strontium-doped Hf0.5Zr0.5O2, antipolar orthorhombic phase (Pbca), 3.12% of cation sites doped, 1.56% of oxygen sites vacant as compensation, Zr16Hf15SrO63 SQS supercell, one configuration, matched to the polar phase's (001) plane at -1% biaxial strain, own lowest-energy orientation; HSE06 on r²SCAN+rVV10 geometries (remark: not checked against measurements); ΔE vs. polar Pca21 film: -17.1 meV per formula unit
Ce-substituted ZrO2 with the tetragonal P42/nmc structure and an Ce cation fraction of 6.25%, Zr30Ce2O64 SQS supercell, one configuration, matched to the polar phase's (111) plane at +1% biaxial strain, own lowest-energy orientation; DFT-LDA (remark: the same calculation in r2SCAN+rVV10 missed its lab check); ΔE vs. polar Pca21 film: 0.7 meV per formula unit
antipolar orthorhombic (Pbca) Hf0.5Zr0.5O2 doped with 6.25 cat.% Sn, Hf15Zr15Sn2O64 SQS supercell, one configuration, matched to the polar phase's (111) plane at +2% biaxial strain, own lowest-energy orientation; r²SCAN+rVV10 (remark: not checked against measurements); ΔE vs. polar Pca21 film: 2.0 meV per formula unit
polar orthorhombic (Pca21) HfO2 with Sr on 6.25% of the cation sites and compensating vacancies on 3.12% of the O sites, clamped to the polar phase's (001) plane at 0% biaxial strain, in its own lowest orientation, one quasi-random Hf30Sr2O62 cell; HSE06 on r²SCAN+rVV10 geometries (remark: not checked against measurements); ΔE vs. polar Pca21 film: 0.0 meV per formula unit
polar orthorhombic ZrO2 (space group Pca2₁), coherent with the (101) plane of the polar phase at 0% biaxial strain, in its own most stable orientation; r2SCAN meta-GGA (remark: not checked against measurements); ΔE vs. polar Pca21 film: 0.0 meV per formula unit
tetragonal (P42/nmc) HfO2 with Ba on 6.25% of the cation sites and compensating vacancies on 3.12% of the O sites, clamped to the polar phase's (001) plane at 0% biaxial strain, in its own lowest orientation, one quasi-random Hf30Ba2O62 cell; r²SCAN+rVV10 (remark: this method missed its lab check; the tetragonal cell is distorted, and is tetragonal only on average); ΔE vs. polar Pca21 film: 23.8 meV per formula unit
polar orthorhombic HfO2 (space group Pca2_1) with 6.25% of the cations replaced by Al and 6.25% by Ta, Hf28Al2Ta2O64 SQS supercell, one configuration, matched to the polar phase's (001) plane at -2% biaxial strain, own lowest-energy orientation; r²SCAN+rVV10 (remark: not checked against measurements); ΔE vs. polar Pca21 film: -14.0 meV per formula unit
tetragonal (P42/nmc) Hf0.5Zr0.5O2, clamped to the polar phase's (011) plane at -3% biaxial strain, in its own lowest orientation, one quasi-random Hf16Zr16O64 cell; DFT-LDA (remark: the same calculation in r2SCAN+rVV10 missed its lab check; the tetragonal cell is distorted, and is tetragonal only on average); ΔE vs. polar Pca21 film: -36.2 meV per formula unit
magnesium-doped ZrO2, antipolar orthorhombic phase (Pbca), 6.25% of cation sites doped, 3.12% of oxygen sites vacant as compensation, Zr30Mg2O62 SQS supercell, one configuration, matched to the polar phase's (001) plane at 0% biaxial strain, own lowest-energy orientation; DFT (PBEsol) (remark: not checked against measurements; the polar phase is strongly distorted); ΔE vs. polar Pca21 film: -6.8 meV per formula unit
antipolar orthorhombic (Pbca) HfO2 doped with 6.25 cat.% Ti, Hf30Ti2O64 SQS supercell, one configuration, matched to the polar phase's (001) plane at 0% biaxial strain, own lowest-energy orientation; r²SCAN+rVV10 (remark: not checked against measurements); ΔE vs. polar Pca21 film: -15.4 meV per formula unit
HfO2 in the orthorhombic Pbcn structure with 6.25% Nd on the cation sublattice and 1.56% charge-compensating vacancies on the O sublattice, Hf30Nd2O63 SQS supercell, one configuration, matched to the polar phase's (001) plane at -2% biaxial strain, own lowest-energy orientation; r²SCAN+rVV10 (remark: not checked against measurements); ΔE vs. polar Pca21 film: 48.3 meV per formula unit
polar orthorhombic (Pca21) ZrO2 with Ga on 6.25% of the cation sites and compensating vacancies on 1.56% of the O sites, clamped to the polar phase's (001) plane at 0% biaxial strain, in its own lowest orientation, one quasi-random Zr30Ga2O63 cell; r2SCAN meta-GGA (remark: not checked against measurements); ΔE vs. polar Pca21 film: 0.0 meV per formula unit
yttrium-doped HfO2, antipolar orthorhombic phase (Pbca), 6.25% of cation sites doped, 1.56% of oxygen sites vacant as compensation, Hf30Y2O63 SQS supercell, one configuration, matched to the polar phase's (001) plane at +3% biaxial strain, own lowest-energy orientation; HSE06 on r²SCAN+rVV10 geometries (remark: not checked against measurements); ΔE vs. polar Pca21 film: -14.0 meV per formula unit
Sc-substituted m-phase HfO2 (P21/c) with a Sc cation fraction of 6.25% and a compensating O-vacancy fraction of 1.56%, Hf30Sc2O63 SQS supercell, one configuration, matched to the polar phase's (001) plane at +2% biaxial strain, own lowest-energy orientation; r²SCAN+rVV10 (remark: not checked against measurements); ΔE vs. polar Pca21 film: -78.4 meV per formula unit
Er-doped polar orthorhombic HfO2 (Pca2₁) with Er on 6.25% of cation sites and charge-compensating vacancies on 1.56% of O sites, Hf30Er2O63 SQS supercell, one configuration, matched to the polar phase's (001) plane at 0% biaxial strain, own lowest-energy orientation; DFT (PBEsol) (remark: not checked against measurements); ΔE vs. polar Pca21 film: 0.0 meV per formula unit